DFT results

At the r²SCAN level, ZnInGa(001) surface in C2/m (6.0 Å film) shows a calculated energy gap of 0.00 eV. At the HSE06 level, MgScHfFe in P4mm shows a DOS near E_F (about ±0.2 eV) of 0.545 states/eV per atom and a mean Fermi speed of 4.481 10⁵ m/s. According to HSE06, LaMn4Al8 in I4/mmm (remark: not the ground state) has a DOS near E_F (about ±0.4 eV) of 0.349 states/eV per atom, a spin polarisation in the vicinity of the Fermi level of -32.56 % and a largest local magnetic moment (spin contribution) of 3.639 Bohr magnetons. At the r²SCAN level, ZrAu₂Al(110) surface in Fm3̄m (4.6 Å film) shows a surface energy σ of 1.31 J/m2. At the PBEsol level, La3Pd3PtGa4 in Imm2 shows a mass density of 8.793 g/cc, a nearest-neighbor distance averaged over all atoms of 2.709 angstrom, a lattice parameter a of 4.018 angstrom, a length of lattice vector b of 4.393 angstrom, a unit-cell edge length c of 25.89 angstrom and an average distance d_avg from Pd to the 3 nearest atoms of 2.528 angstrom. At the HSE06 level, AuAg₈(100) surface in I4/mmm (12.9 Å film) shows a calculated energy gap of 0.00 eV. At the r²SCAN+D3(BJ) level, a 2D slab of WReS₄ in Cm (2 layers) shows a nearest-neighbor distance averaged over all atoms of 2.386 angstrom, a thickness excluding van der Waals radii of 9.399 angstrom and a mean interlayer spacing ⟨d⟩ of 6.171 angstrom. According to r²SCAN, CaY2SnN in P4/mmm has a lattice parameter a of 4.792 angstrom and a unit-cell edge length c of 4.841 angstrom. According to MACE-MPA-0 (machine-learned potential), a S_Se center (6-fold site) in Nb₆SnSe₈ in P3̄ (1 in 16) has a substitution energy of -0.45 eV. According to HSE06, Sr2SnSbP in Cm has a mean atomic volume of 31.2 Å³/atom. According to HSE06, a neutral Se_S center in Rb₄SSe in R3̄m (24-atom cell) has a calculated largest spacing between adjacent energy levels near the Fermi level of 2.744 eV and a calculated energy gap between occupied and unoccupied states of 2.744 eV. According to HSE06, MgPdAu₆(110) surface in Fmmm (9.3 Å film) has a DOS near E_F (about ±0.2 eV) of 0.291 states/eV per atom.